Simulation summary

Task: estimate the rev-vdW-DF2 result for Hf_Pd in the outermost atomic layer of Pd(111).
Answer: vertical offset of Hf above the highest atoms of the clean substrate -0.10 Å, distance of Hf from the ideal lattice position 0.10 Å, nearest Hf–Pd separation 2.66 Å, net Bader charge of Hf 1.63 e and max. host atom displacement 0.05 Å

Q: What does r2SCAN+rVV10 give for the reaction O-[C5H13O2Si]* + Hf(MeCp)2Me(OMe) → O-Hf(MeCp)2(OMe)* + [C5H13O2Si]Me (Hf(MeCp)2Me(OMe) = methoxo(methyl)bis(methylcyclopentadienyl)hafnium) at a full inhibitor layer of trimethoxy(propyl)silane (bound by Si(nPr)(OMe)3 + H* → SiC5H13O2* + CH4O; 2.8 per nm²) on a-SiO2 with an OH site density of 4.1 sites/nm² (1.45 nm² supercell) (remark: not checked against measurements; from a constrained structure, not a true saddle; one patch of a glass that a learned potential made; the slab has a lower form)?
A: The ΔE‡ relative to the separated reactants is 3.06 eV and the reaction barrier from the adsorbed state is 3.76 eV.

Q: What does HSE06 ΔSCF on r2SCAN geometries give for an O atom (neighbours Ga at 1.89 Å (which has 5 O), Zn at 1.94 Å (4 O), Zn at 1.94 Å (4 O); 3.45 Å from the defect) at interstitial H (charge -1; as H on metal; nearest metals Zn at 1.6 Å, In at 2.1 Å, Zn at 2.5 Å, Ga at 2.5 Å and Zn at 3.2 Å) in amorphous In-Ga-Zn-O (In:Ga:Zn = 2:1:2) (remark: not checked against measurements; a learned potential made the glass; usually not the lowest form at this charge; includes a lasting rearrangement of the glass; without the cell's charged background, about 0.2 eV higher per unit of positive charge)?
A: The O 1s core-level shift (CLS) from the mean O binding energy in the pristine film is -0.22 eV.

Q: What does ωB97X-D3(BJ) give for gaseous SiF2(OSiMe3) (name: difluoro(trimethylsiloxo)silicon)?
A: The Hirshfeld charge of the central Si atom is 0.50 e, the net charge on each F atom from Hirshfeld population analysis is -0.20 e, the Hirshfeld charge on the trimethylsiloxo ligand is -0.10 e, the Hirshfeld spin population on the central Si atom is 0.76, the per-atom F Hirshfeld spin population is 0.07 and the Hirshfeld spin population on the trimethylsiloxo ligand is 0.10.

Task: estimate the PBEsol on r2SCAN+rVV10 geometries result for an unsupported 6-cation-layer (001) slab cleaved from ferroelectric o-HfO2 (Pca21) (polar axis ∥ c, per 1×2 cell (52 Å²): 2 adsorbed OH⁻ (+P face), 2 adsorbed H⁺ (−P face), 1 Ti_Hf (outermost cation layer, −P face)) (remark: not checked against measurements; sensitive to the arrangement of H).
Answer: doping-induced shift of the vacuum level at the positive polar face relative to that at the negative polar face -0.02 eV

Q: What does RPBE//rev-vdW-DF2 give for Al(CH3)3F(a) + MoOF3(a) → Al(CH3)2F(a) + MoO(CH3)F3(a) on a Mo(110) surface (remark: this method puts whole depositions too far uphill; a pose with a barely broken bond is lower)?
A: The reaction energy at infinite separation of the adsorbed species is -0.16 eV.

Task: estimate the LDA result for Y,Ge-codoped polar orthorhombic (Pca2_1) Hf0.5Zr0.5O2 with Y on 12.5% and Ge on 6.25% of the cation sites and compensating vacancies on 3.12% of the O sites (0 GPa, Hf13Zr13Y4Ge2O62 quasirandom supercell, single configuration, single domain, 1-axis on the long axis, 3-axis on the polarization vector as defined from cubic fluorite) (remark: not checked against measurements).
Answer: e31 piezoelectric coefficient -0.01 C/m2, e32 piezoelectric coefficient -1.00 C/m2, e15 piezoelectric coefficient 0.09 C/m2 and e24 piezoelectric coefficient 0.79 C/m2

Q: What does PBEsol + Boltzmann transport with a constant mean free path give for fcc nickel hydride (relaxed using the r2SCAN functional) (remark: the same calculation in r2SCAN missed its lab check)?
A: The n_H(295 K) from the magnitude of the mean Hall coefficient is 25.3 ×10²² cm⁻³ and the Hall mobility at 295 K divided by the mean free path in nm is 0.356 cm² V⁻¹ s⁻¹.

Q: What does HISS give for V_Zn decorated with H near the a-HfO2/a-InGaZn4O7 interface (depth in a-InGaZn4O7 = 2.2 Å, relative to interface 1) (remark: one site in one model; includes a wider rearrangement of the stack; the passivant doesn't stay bonded at the defect; its depth differs with its charge; not checked against measurements)?
A: The energy gain on capture of a free H atom (positive if bound), Fermi level at the a-InGaZn4O7 conduction band minimum is 2.95 eV.

Q: What does transition-state theory on rev-vdW-DF2//r2SCAN+rVV10 give for the reaction Hf(NMe2)4 → C8H23HfN4* + H* (by C-H scission; Hf(NMe2)4 = tetrakis(dimethylamido)hafnium) at a full inhibitor layer of (dimethylamino)trimethylsilane (bound by SiMe3(NMe2) → SiC5H14N* + ½ H2; 1.9 per nm²) on Ru(0001) (clean surface) (surface cell area 1.57 nm², p = 10 Pa) (remark: not checked against measurements; the inhibitors move aside, over an unknown barrier; with estimated vibrations)?
A: The Arrhenius activation energy referenced to the adsorbed state at 250 °C is 0.91 eV, the decadic logarithm of the rate coefficient in s⁻¹ for reaction out of the adsorbed state at 250 °C is -0.2, the base-10 logarithm of the reverse rate coefficient in s⁻¹ at 250 °C is 7.3 and the lg of the reactive collision probability at the surface at 250 °C is -14.8.

Q: What does r²SCAN give for the F_O defect in amorphous InGaZnO4 with a low mass density of 4.75 g cm⁻³ (threefold O site in the pristine host with Ga at 1.82 Å and In at 2.15 and 2.16 Å, E_F = E_C, ½F2 and ½O2 as references) (remark: a learned potential made the glass; not checked against measurements; one site in one model; includes a lasting rearrangement of the glass)?
A: The E_form, charge state -1 is -0.15 eV.

Task: estimate the CCSD(T)//PBE0-D3(BJ) result for the gas-phase reaction MoCpMe(CO)3 + H2 → MoHMe(CO)3 + CpH (remark: not checked against measurements).
Answer: reaction enthalpy at 298 K 265.5 kJ/mol

Q: What does ωB97M-V//ωB97X-D3(BJ) give for the gas-phase oxidative addition IrCp(CO) + NH3 → IrH(NH2)Cp(CO)?
A: The Eckart tunneling correction factor for the highest transition state on the singlet pathway at 100 °C is 1, the Eckart tunneling correction factor for the highest transition state on the singlet pathway at 200 °C is 1, the Eckart tunneling correction factor for the highest transition state on the singlet pathway at 300 °C is 1 and the Eckart tunneling correction factor for the highest transition state on the singlet pathway at 400 °C is 1.

Task: estimate the r2SCAN+rVV10 result for SiH2 on a free-standing MoS2 monolayer (not dissociated, surface concentration 0.72E14 cm-2).
Answer: deformation energy of the substrate 0.02 eV, E_def(adsorbate) 0.03 eV, interaction energy between the distorted adsorbate and distorted surface -1.27 eV, nonlocal correlation contribution to the adsorption energy (dispersion) -0.19 eV, adsorption ΔZPE 0.10 eV and harmonic wavenumber of the highest-frequency adsorbate mode 2060 1/cm

Q: What does ωB97M-V//ωB97X-D3(BJ) give for gaseous GeMe3(SiMe3) (name: trimethyl(trimethylsilyl)germane)?
A: The cation relaxation energy (E_relaxed − E_neutral geometry) is -0.84 eV.

Q: What does r²SCAN give for the Σ29 (730)[001] symmetric tilt grain boundary in rock-salt TiN?
A: The largest interstitial site radius, taken to the nearest atomic centre rather than the atom's surface is 2.31 Å.